Task: estimate the HSE06 hybrid DFT result for a Be-on-In substitution in c-In2O3 (charge 0, spin 1/2, on the In site with 6 O at a mean 2.19 Å, about C1 symmetry, nucleus: Be with 3 O at 1.60 to 1.66 Å, part of the defect, 2.99 Å from the atom with the most spin) (remark: a lower, rearranged state exists).
Answer: ⁹Be hyperfine tensor principal value of least absolute size -0.26 MHz, intermediate-magnitude principal ⁹Be hyperfine value 0.77 MHz and largest-magnitude principal ⁹Be hyperfine value 0.91 MHz

Q: What does HSE06 hybrid DFT give for a C–vacancy defect pair (C_N–V_Al) in w-AlN (spin magnetic moments of 1 and 0 μB in charge states -1 and -2, respectively) (remark: one charge is never the lowest (negative U); such values missed their lab check)?
A: The spectral width of the emission at T = 0 K (e⁻ capture, initial q = -1) is 0.53 eV and the emission FWHM at 0 K for hole capture in charge state -2 is 0.44 eV.

Q: What does r2SCAN+rVV10 give for a bilayer of GaSe-type GaInS2 (S-Ga-In-S from the bottom) on ZrS2 with its upper layer shifted 5/6 of the cell's long diagonal from AbC CaaC stacking (site letters ordered from the bottom, upper-case letters for anions, strained to a shared in-plane lattice, AbC AbbA configuration at 1/3) (remark: not checked against measurements)?
A: The energy relative to AbC AbbA stacking is 49.13 meV per unit cell, the spacing of the atomic planes bounding the van der Waals gap is 3.435 angstrom and the change in electrostatic potential from the bottom vacuum to the top vacuum is -336.5 mV.

Q: What does G0W0@ωB97X-D3(BJ)//ωB97X-D3(BJ) give for gaseous SbH2(NiPr2) (name: (diisopropylamido)dihydridoantimony) (remark: not checked against measurements)?
A: The EB of occupied level 14 (numbered from the HOMO, degenerate levels grouped) is 16.3 eV, the EB of occupied level 15 (numbered from the HOMO, degenerate levels grouped) is 17.4 eV, the EB of occupied level 16 (numbered from the HOMO, degenerate levels grouped) is 18.8 eV, the EB of occupied level 17 (numbered from the HOMO, degenerate levels grouped) is 19.8 eV, the EB of occupied level 18 (numbered from the HOMO, degenerate levels grouped) is 22.3 eV and the EB of occupied level 19 (numbered from the HOMO, degenerate levels grouped) is 23.1 eV.